rev-vdW-DF2 predicts that the reaction WO2Cl2* + SiCl3* → WO2Cl* + SiCl4* on the Si-terminated tetragonal WSi2(112) surface (remark: a lower path, on which other bonds change too, may exist; a much lower path may exist; further bonds break past the saddle) has a W-Cl bond length in the transition state (breaking bond) of 3.47 Å, a Cl-Si bond length in the transition state (forming bond) of 2.66 Å, a ν‡ (magnitude of the imaginary frequency, fixed slab) of 114 cm⁻¹, a Bader charge on the adsorbate in the transition state (net) of -1.98 e and a ZPE correction to E_a,fwd of -0.03 eV.